Computed values

(0001)-oriented wurtzite Al0.67Sc0.33N between shorted (111)-oriented platinum electrodes (8 cation planes thick, ordered alloy with zigzag chains of the rarer cation, fcc Pt strained to fit the film, abrupt single-domain model, with Sc in place of all the outermost cations at its top interface, polarized toward the top interface) was studied in LDA on r2SCAN+rVV10 geometries (remark: not checked against measurements; a band edge may be pinned at the Fermi level), where its out-of-plane electric field E_z inside the film (negative if antiparallel to P) equals 5.6 MV/cm. The Ga(i)–In(Ga) complex in GaN (charge +3, atom: N with 3 Ga at 1.92 to 1.94 Å and 1 In at 2.10 Å, 2.1 Å from the defect) was studied in r2SCAN ΔSCF (remark: such values missed their lab check), where its N 1s core-electron binding energy shift (ΔCEBE) relative to the pristine lattice equals 0.80 eV, its N 1s initial-state CLS vs. defect-free bulk equals 0.88 eV and its ΔE_B(N 1s) due to final-state effects (vs. the pristine host) equals -0.08 eV. A Ga atom (bonded to 4 O; to 5 O without the defect; 2.32 Å from the defect) at an O vacancy (charge +2; the missing O was bonded to 3 Ga; nearest metals Ga at 2.3 Å, Ga at 2.3 Å, Ga at 2.9 Å, Ga at 3.0 Å and Zn at 3.3 Å) in amorphous gallium-zinc oxide (5:1 Ga:Zn) was studied in r2SCAN (remark: such values missed their lab check; a learned potential made the glass; includes a lasting rearrangement of the glass), where its ⁷¹Ga quadrupolar coupling constant C_Q equals -23.3 MHz and its quadrupolar asymmetry equals 0.74. Within LAK on r2SCAN geometries, CdTe:Li (F-43m, N_Li = 9.0×10²⁰ cm⁻³, 6.25% of Cd sites) (neutral dopant repeated periodically, cell clamped at the dopant-free r2SCAN+rVV10 lattice, SO coupling ignored) (remark: not checked against measurements) is found to have an energy difference between the valence band edge and the Fermi level (E_v − E_F) of 0.185 eV and a Fermi level position below the conduction band minimum of 1.723 eV. Within PBEsol, the band of the symmetric W-F stretch of F bonded to Ru and W (one mode per cell) at the reacting site before the step WF5* → WF4* + F* (earlier: WF6 dissociates at its bond to F) on bare Ru(0001) (1.0 nm² cell) is found to have an average bond length for the stretching mode of 1.970 angstrom. Within r2SCAN with HSE06 band edges, Ni(Ti) in O6Pb2TiZr (R3m) (remark: less sure for a partly filled d or f shell; a charge may not be stable; the carriers may be the host's own; the host's gap is unsure; this method missed its lab check) is found to have a (2−/4−) charge transition level above the VBM of 3.61 eV and a (2−/4−) charge transition level below the CBM of 0.27 eV. An O atom (bonded to C and In; accepting an H bond from O; one of 6 alike) of intact adsorbed In(acac)3 on α-Al2O3 (0001) (hydroxylated, bridging OH: 15.3 nm⁻²) (surface coverage 0.73 nm⁻²) was studied in r2SCAN ΔSCF on r2SCAN+rVV10 geometries (remark: its lab check passed, but had no case like this), where its O 1s binding energy (referenced to the vacuum level of the adsorbate-free surface, calibrated to one measured line) equals 535.88 eV, its O 1s chemical shift referenced to the substrate's own O 1s line equals 1.64 eV, its ΔBE_initial(O 1s) vs. substrate peak equals 1.80 eV and its O 1s XPS shift due to final-state effects, measured from the substrate's own peak equals -0.16 eV. A C atom (bonded to 2 H, O and C) of intact adsorbed EtOH on OH-terminated anatase TiO2(001) (4.7 terminal OH nm⁻²) (surface coverage 0.78 nm⁻²) was studied in r2SCAN ΔSCF on r2SCAN+rVV10 geometries (remark: not checked against measurements; the real surface's full reconstruction is left out), where its C 1s binding energy shift relative to the C bonded to 2 H, O and C in ethanol vapor equals -0.04 eV, its initial-state part of the C 1s shift (relative to C bonded to 2 H, O and C in gaseous EtOH) equals 1.28 eV and its final-state (screening) part of the C 1s shift (relative to C bonded to 2 H, O and C in gaseous EtOH) equals -1.32 eV. An O atom (neighbours In at 2.05 Å (which has 3 O), In at 2.08 Å (5 O), In at 2.12 Å (5 O); 2.66 Å from the defect) at an O vacancy holding one H (charge 0; as H on metal; the missing O was bonded to 3 In and 1 Ga; nearest metals Ga at 1.8 Å, In at 2.3 Å, In at 2.5 Å, In at 2.8 Å and In at 3.5 Å) in amorphous In-Ga-Zn oxide (In:Ga:Zn = 10:1:1) was studied in LAK on r2SCAN geometries (remark: not checked against measurements; a learned potential made the glass; it may ionize in a larger cell; this form is never the stable one in HSE06), where its isotropic component of the ¹⁷O hyperfine tensor equals -63.2 MHz, its smallest-magnitude principal value of the ¹⁷O hyperfine tensor equals -49.7 MHz, its ¹⁷O hyperfine tensor eigenvalue of second-largest magnitude equals -50.1 MHz and its ¹⁷O hyperfine coupling A_zz (largest-magnitude principal value) equals -89.8 MHz. An O atom (neighbours Ga at 1.85 Å (which has 3 O), Ga at 1.86 Å (6 O), Zn at 1.99 Å (4 O); 3.16 Å from the defect) at an O vacancy holding one H (charge -1; as H on metal; the missing O was bonded to 2 Ga and 1 Zn; nearest metals Ga at 1.5 Å, Ga at 1.5 Å, Zn at 2.0 Å, Zn at 3.8 Å and In at 3.8 Å) in InGaZnO4 (amorphous) was studied in HSE06 ΔSCF on r2SCAN geometries (remark: not checked against measurements; a learned potential made the glass; metals trap two of the electrons, and in HSE06 such forms are almost never as stable as charge +1; without the cell's charged background, about 0.2 eV higher per unit of positive charge), where its O 1s XPS binding energy shift vs. the mean over O atoms in the defect-free film equals -0.39 eV. Within r2SCAN ΔSCF, a Zn atom (neighbours O at 1.98, 1.99, 2.01 and 2.01 Å; nearest metal Ga at 3.29 Å; 2.78 Å from the defect) at interstitial H (charge +1; as a hydroxyl; nearest metals Ga at 2.5 Å, In at 2.7 Å, Zn at 2.8 Å, Ga at 3.1 Å and In at 3.1 Å) in In-Ga-Zn oxide (amorphous, 3:2:1 metal atomic ratio) (remark: not checked against measurements; a learned potential made the glass; includes a lasting rearrangement of the glass; without the cell's charged background, about 0.2 eV higher per unit of positive charge) is found to have a Zn 2p XPS binding energy shift vs. the mean over Zn atoms in the defect-free film of 0.29 eV. P(Se) in SeZn (total magnetic moment 1 μB for q = 0 and 0 μB for q = -1) was studied in HSE06, where its mass-weighted lattice relaxation ΔQ between the 0 and -1 charge states equals 2.51 amu^½ Å and its ΔR_max between charge states 0 and -1 equals 0.15 angstrom.